Simulation summary

Q: What does r2SCAN+rVV10 shifted to the HSE06 gap give for AuK3Cs2P2 in No. 194?
A: The long-wavelength index of refraction is 2.51, the optical permittivity ε_opt is 6.32, the index of refraction n for 589 nm light is 2.64, the optical birefringence (λ → ∞) is 0.671, the Δn at 589 nm is 0.582 and the optical absorption edge at 1 μm⁻¹ (direct transitions only) is 1.52 eV.

Q: What does r²SCAN give for SrAu2In5 in Immm?
A: The mean Bader charge on strontium atoms is 1.45 e, the mean Bader charge on gold atoms is -1.18 e and the mean Bader charge on indium atoms is 0.18 e.

Task: estimate the r²SCAN result for WK2O2F4 in No. 12.
Answer: me* 12.00 mₑ

Task: estimate the r²SCAN result for Bi2DyLi3S6 in No. 12 (remark: 4f levels left out).
Answer: hull distance 2 meV atom⁻¹, crystallographic density Dx 5.19 g/cc and formation energy per atom including spin-orbit coupling -1.221 eV atom⁻¹

Task: estimate the r2SCAN+rVV10 shifted to the HSE06 gap result for AlSCl in Pca21.
Answer: long-wavelength index of refraction 1.91, optical permittivity ε_opt 3.65, index of refraction n for 589 nm light 1.95, optical birefringence (λ → ∞) 0.051, Δn at 589 nm 0.059 and Vd 32

Q: What does r²SCAN give for GaPtNiTi in No. 119?
A: The Ni quadrupolar coupling magnitude is 16.8 MHz, the highest Ni NQR frequency is 8.39 MHz, the EFG Vzz (Ga) is 4.15 ×10²¹ V/m², the EFG asymmetry (Ga) is 0.00, the Ga quadrupolar coupling magnitude is 17.2 MHz and the highest Ga NQR frequency is 8.58 MHz.

Q: What does r²SCAN give for ZnPd2Ba2 in No. 15?
A: The stiffness matrix element C46 is 5.0 GPa.

Q: What does r²SCAN give for V2FeGa in F-43m?
A: The absorption cross section per particle volume (C_abs/V) for a small sphere immersed in water, 400 to 700 nm is 9.1 μm²/μm³ and the absorption cross section per particle volume (C_abs/V) for a small sphere immersed in water, 700 to 1350 nm is 2.9 μm²/μm³.

Task: estimate the r2SCAN+rVV10 result for PbFrSb in No. 12.
Answer: V/N 42.9 A^3/atom

Task: estimate the r2SCAN+U result for TiPuLi2F8 in No. 82.
Answer: formation energy -3.65 eV atom⁻¹

Q: What does r²SCAN give for Ru3MnSc2 in No. 194?
A: The EFG Vzz (Sc) is -0.07 ×10²¹ V/m², the EFG asymmetry (Sc) is 0.40, the Sc quadrupolar coupling magnitude is 0.365 MHz, the highest Sc NQR frequency is 0.077 MHz, the EFG Vzz (Mn) is -3.90 ×10²¹ V/m² and the EFG asymmetry (Mn) is 0.04.

Q: What does r2SCAN+rVV10 give for Y8Sb3PTe4 in R-3m (remark: metallic, and in good metals electrons carry most of the heat)?
A: The K/G is 1.67, the longitudinal wave speed cL is 4.56 km/s, the transverse sound velocity is 2.63 km/s, the average sound velocity is 2.92 km/s, the θD is 285 K and the κ_min is 0.59 W m-1 K-1.

Task: estimate the r2SCAN+rVV10 result for C19H16N2O in No. 2.
Answer: EFG Vzz (O) -15.5 ×10²¹ V/m², EFG asymmetry (O) 0.10, O quadrupolar coupling magnitude 9.61 MHz and highest O NQR frequency 2.88 MHz

Q: What does r²SCAN give for Mg2TiRh4Sn in P4/mmm?
A: The ρ × λ (worst axis) is 26.2 ×10⁻¹⁶ Ω m².

Task: estimate the r²SCAN result for CaC2O4 in No. 53.
Answer: EFG Vzz (Ca) 1.33 ×10²¹ V/m², EFG asymmetry (Ca) 0.75, Ca quadrupolar coupling magnitude 1.31 MHz and highest Ca NQR frequency 0.264 MHz

Task: estimate the r²SCAN result for Ga2La8Si in No. 12.
Answer: V/N 30.5 A^3/atom